DFT results

Formula; Space group; Case; Theory; Remark; Result
KSrBi; P6_3/mmc, no. 194; (10-10) slab, 10.2-Å-thick slab; DFT (PBEsol); -; E_vac − E_F 3.52 eV
AlGa2Si3P3; Cm; -; DFT (PBEsol); -; B_0 87 GPa
ZrNb4CrC6; P2/m, no. 10; C(i)^0, 24-atom cell, μ_i = μ_i(pure element); DFT (PBEsol); not the ground state; defect formation enthalpy ΔH_f 2.02 eV
ordered HgSi0.25Ge0.75S; Cm, no. 8; -; HSE06 hybrid DFT; -; calculated band gap 0.00 eV
Sc2Sb; P4/nmm; (101) surface, 7.3 Å film; DFT-LDA; -; E_vac − E_F 2.70 eV
Rb2LiCoCl6; P-3m1, no. 164; (11-20) slab, 13.7-Å-thick slab; r2SCAN meta-GGA; -; surface formation energy 0.22 J/m2
Nb3Mo5; Im-3m; -; DFT-LDA; -; average DOS within approximately ±0.4 eV of the Fermi level 0.579 states/eV per atom
CoNi; P-6m2, no. 187; Au(Ni), with 8.33% gold; PBEsol+DMFT; -; "largest screened d-shell local moment in the paramagnetic phase 1.000 Bohr magnetons; largest instantaneous d-electron local moment 1.674 Bohr magnetons"
stannite-type CZGS; -; Pt(Zn), on 1 of 4 sublattice sites; DFT (PBEsol); -; ΔE_sub 1.97 eV
Ti3SiO; Cmcm; As substituting for Si, 1 in 6; r2SCAN+rVV10; -; average DOS within approximately ±0.4 eV of the Fermi level 0.477 states/eV per atom
Na5InO4; Pmmn; (001) surface, 10.9 Å film; HSE06 hybrid DFT; -; calculated band gap 2.43 eV
TaPt4; I4/m; (101) surface, 13.3 Å film; HSE06 hybrid DFT; -; calculated band gap 0.00 eV
strontium scandate; Fd-3m, no. 227; V(Sc)^0, 56 atoms per supercell; DFT (PBEsol); -; "average nearest-neighbor outward relaxation at the defect site 0.407 angstrom; displacement d_max of the most displaced host atom 0.437 angstrom"
AgCu3In; P-1, no. 2; V(Cu)^0 (site 1 of 4), 30-atom cell, μ_i = μ_i(pure element); rev-vdW-DF2; doubtful: it includes the strain energy of another functional's geometry; defect formation enthalpy ΔH_f 0.51 eV
FrAsSe3; P21; neutral Se-on-As antisite, 30-atom cell; DFT (PBEsol); -; "total magnetic moment per cell 0.999 Bohr magnetons; highest spin magnetic moment among all atomic sites 0.203 Bohr magnetons"
TaMo7; R-3m, no. 166; -; DFT (PBEsol); -; volume per atom 15.6 Å3/atom
MnGe4Se5; I4, no. 79; -; HSE06 hybrid DFT; -; calculated band gap 0.57 eV
MgPd3Cu2; P-3m1, no. 164; (10-10) slab, 11.1-Å-thick slab; r2SCAN+SOC; doubtful: it includes the strain energy of another functional's geometry; surface formation energy 1.73 J/m2
TaRu3B; Pm-3m, no. 221; Ru(i)^0, 40 atoms per supercell; r2SCAN meta-GGA; -; displacement d_max of the most displaced host atom 0.848 angstrom
Sc2PBi; P6_3/mmc, no. 194; -; OFR2; -; average DOS within approximately ±0.4 eV of the Fermi level 0.457 states/eV per atom
Mg2FeCo3; R-3m; Ni substituting for Co, 1 in 12; DFT (PBEsol); -; "average DOS within approximately ±0.4 eV of the Fermi level 1.081 states/eV per atom; spin polarization P close to the Fermi level -39.14 %; total magnetic moment per cell 21.41 Bohr magnetons; highest spin magnetic moment among all atomic sites 2.209 Bohr magnetons"
VP4; C2/m; (001) surface, 4.9 Å film; MACE-MPA-0 (machine-learned potential); -; surface formation energy 1.45 J/m2
LaPd4Ag2; I4/mmm, no. 139; V(Ag)^0, 28-atom cell, μ_i = μ_i(pure element); SOGGA; doubtful: it includes the strain energy of another functional's geometry; defect formation enthalpy ΔH_f 2.00 eV
Bi2Te3-type In2Te3; R-3m; Ru substituting for In, 1 in 14; HSE06 hybrid DFT; -; average DOS within approximately ±0.4 eV of the Fermi level 0.245 states/eV per atom